Calculated properties

compound, symmetry, system, functional, remark, result
ordered W₀.₅Mo₀.₅SeTe, "C2/m, No. 12", -, rev-vdW-DF2, -, hole mass (harmonic mean over directions) 1.205 m_e
Cl₃IPdRb₂, "Amm2, No. 38", -, r2SCAN-L, doubtful, hole mass (harmonic mean over directions) 2.439 m_e
In2Al3PAs4, Cm, -, r2SCAN meta-GGA, -, hole mass (harmonic mean over directions) 0.374 m_e
Br₂S₂Zr, "C2/m, No. 12", -, r2SCAN+D3(BJ)-ATM, -, hole mass (harmonic mean over directions) 2.887 m_e
Cu₂LaS₂Te₂Y, "Pc, No. 7", -, r2SCAN+SOC, -, hole mass (harmonic mean over directions) 0.361 m_e; energy of mixing from YCuSTe and LaCuSTe in the P21/c structure 7.189 meV/atom
AgCu₃Ga₄O₈, "R-3m, No. 166", -, DFT (PBEsol), -, hole mass (harmonic mean over directions) 0.923 m_e; shear modulus (Hill average) 59.09 GPa; Young's modulus (Hill average) 158.2 GPa; elastic constant C11 241.5 GPa; elastic constant C12 87.18 GPa; elastic constant C13 102.5 GPa
LiZnPO4, I-4, -, r2SCAN meta-GGA, -, hole mass (harmonic mean over directions) 2.794 m_e
Mg₅P₄Sr, "P-3m1, No. 164", -, HLE16, -, hole mass (harmonic mean over directions) 0.435 m_e
Hf₂S₄Se₂Zr, "Cm, No. 8", "isolated sheet, 2 layers", r2SCAN+rVV10, -, hole mass (harmonic mean over directions) 0.239 m_e
O₆ScTaZr, "P4₂nm, No. 102", -, r2SCAN meta-GGA, -, hole mass (harmonic mean over directions) 2.033 m_e
AgAlSe₄Zn₂, "Fmm2, No. 42", -, r2SCAN+D3(BJ), -, hole mass (harmonic mean over directions) 0.399 m_e
In₂O₈SnTe, "Cmmm, No. 65", -, r2SCAN+D3(BJ)-ATM, -, hole mass (harmonic mean over directions) 1.555 m_e
Sn3Cd2S5, C2/m, -, r2SCAN meta-GGA, doubtful: the gap is so narrow that the bands may be inverted, hole mass (harmonic mean over directions) 0.199 m_e
CdNa₂S₂Se₂Si, "C2, No. 5", -, TASK, -, hole mass (harmonic mean over directions) 1.019 m_e
Al₄CS₄, "Cmc2₁, No. 36", -, r2SCAN meta-GGA, -, hole mass (harmonic mean over directions) 0.845 m_e
ordered K₀.₅Na₀.₅TlO, "Cm, No. 8", -, DFT (PBEsol), -, hole mass (harmonic mean over directions) 1.459 m_e; shear modulus (Hill average) 12.53 GPa; Young's modulus (Hill average) 31.79 GPa; Poisson's ratio (Hill average) 0.268; longitudinal speed of sound in a polycrystal 2.473 km/s
AlInTe₃, "Cc, No. 9", -, r2SCAN meta-GGA, doubtful, hole mass (harmonic mean over directions) 0.454 m_e
Lu₂Po₆Rb₃Sc, "C2/m, No. 12", -, r2SCAN meta-GGA, -, hole mass (harmonic mean over directions) 0.244 m_e; shear modulus (Hill average) 17.04 GPa; Young's modulus (Hill average) 42.43 GPa; energy of mixing from RbScPo2 and RbLuPo2 in the R-3m structure 1.666 meV/atom; Poisson's ratio (Hill average) 0.245; longitudinal speed of sound in a polycrystal 2.707 km/s
Ca5MgTe5S, Cm, -, r2SCAN meta-GGA, -, hole mass (harmonic mean over directions) 0.438 m_e; energy of mixing from Ca5MgS6 and Ca5MgTe6 in the C2/m structure 32.56 meV/atom
Sr3CaCu2Sb2, P-4m2, -, HSE06 hybrid DFT, -, hole mass (harmonic mean over directions) 0.088 m_e; energy of mixing from Sr2CuSb and Ca2CuSb in the Fm-3m structure 7.625 meV/atom
Li₂O₃Ta, "C2/m, No. 12", -, LAK, -, hole mass (harmonic mean over directions) 1.737 m_e
In₂O₆SnSr, "R-3, No. 148", -, r2SCAN+rVV10, doubtful, hole mass (harmonic mean over directions) 2.399 m_e
AlCrSe₃, "P2₁/m, No. 11", "isolated sheet, 2 layers", rVV10, doubtful, hole mass (harmonic mean over directions) 1.112 m_e
Na5AuBr2Cl2, C2/m, -, DFT (PBEsol), -, hole mass (harmonic mean over directions) 1.234 m_e; energy of mixing from Na5AuCl4 and Na5AuBr4 in the C2/m structure 3.008 meV/atom